Task: estimate the scalar-relativistic Hartree-Fock result for an isolated Ag⁰–Ta⁰ atom pair (lowest electronic state found, relative to the separate atoms) (remark: not checked against measurements).
Answer: pair potential V(r) at r = 0.9 Å 401.9 eV and pair potential V(r) at r = 1 Å 246.0 eV

Q: What does scalar-relativistic CCSD(T) give for an isolated B⁰–Si⁰ atom pair (lowest electronic state found, relative to the separate atoms) (remark: not checked against measurements)?
A: The pair potential V(r) at r = 1.3 Å is 4.528 eV, the pair potential V(r) at r = 1.5 Å is -0.441 eV and the pair potential V(r) at r = 1.6 Å is -1.852 eV.

Q: What does scalar-relativistic r²SCAN give for an isolated Sn⁰–Ba⁰ atom pair (lowest electronic state found, relative to the separate atoms) (remark: not checked against measurements)?
A: The pair potential V(r) at r = 0.35 Å is 9973.7 eV, the pair potential V(r) at r = 0.4 Å is 6978.1 eV, the pair potential V(r) at r = 0.45 Å is 5006.3 eV, the pair potential V(r) at r = 0.5 Å is 3685.9 eV, the pair potential V(r) at r = 0.6 Å is 2045.8 eV and the pair potential V(r) at r = 0.7 Å is 1215.7 eV.

Q: What does scalar-relativistic CCSD(T) give for an isolated V⁰–Sb⁰ atom pair (lowest electronic state found, relative to the separate atoms) (remark: not checked against measurements)?
A: The pair potential V(r) at r = 1.3 Å is 48.45 eV, the pair potential V(r) at r = 1.4 Å is 31.69 eV, the pair potential V(r) at r = 1.5 Å is 20.54 eV, the pair potential V(r) at r = 1.6 Å is 13.13 eV, the pair potential V(r) at r = 1.8 Å is 4.559 eV and the pair potential V(r) at r = 2 Å is 0.440 eV.

Q: What does scalar-relativistic CCSD(T) give for an isolated B⁰–Mo⁰ atom pair (lowest electronic state found, relative to the separate atoms) (remark: not checked against measurements)?
A: The pair potential V(r) at r = 0.125 Å is 9731.9 eV, the pair potential V(r) at r = 0.15 Å is 7029.9 eV, the pair potential V(r) at r = 0.2 Å is 4115.3 eV, the pair potential V(r) at r = 0.25 Å is 2672.3 eV, the pair potential V(r) at r = 0.3 Å is 1796.3 eV and the pair potential V(r) at r = 0.35 Å is 1230.9 eV.

Q: What does scalar-relativistic r²SCAN give for an isolated He⁰–Ne⁰ atom pair (lowest electronic state found, relative to the separate atoms) (remark: this method missed its lab check on noble gases' repulsion below 80 eV)?
A: The pair potential V(r) at r = 0.25 Å is 328.9 eV, the pair potential V(r) at r = 0.3 Å is 218.0 eV, the pair potential V(r) at r = 0.35 Å is 150.9 eV, the pair potential V(r) at r = 0.4 Å is 109.0 eV, the pair potential V(r) at r = 0.45 Å is 82.14 eV and the pair potential V(r) at r = 0.5 Å is 64.49 eV.

Q: What does scalar-relativistic r²SCAN give for an isolated Mg⁰–La⁰ atom pair (lowest electronic state found, relative to the separate atoms) (remark: not checked against measurements)?
A: The pair potential V(r) at r = 0.6 Å is 727.9 eV, the pair potential V(r) at r = 0.7 Å is 439.8 eV and the pair potential V(r) at r = 0.8 Å is 271.3 eV.

Task: estimate the scalar-relativistic ωB97M-V result for an isolated Nb⁰–Re⁰ atom pair (lowest electronic state found, relative to the separate atoms) (remark: not checked against measurements).
Answer: pair potential V(r) at r = 0.8 Å 622.0 eV, pair potential V(r) at r = 0.9 Å 367.6 eV and pair potential V(r) at r = 1 Å 218.1 eV